- Pu₃Co [Cmcm]: r2SCAN meta-GGA maximum spin moment within an atomic sphere 4.96 Bohr magnetons, energy difference E_non-AM − EAM between the most stable non-altermagnetic and altermagnetic orders -57 meV per magnetic atom
- RhGa₂Al₆ [P6̄2m]: r2SCAN meta-GGA bulk modulus B 91 GPa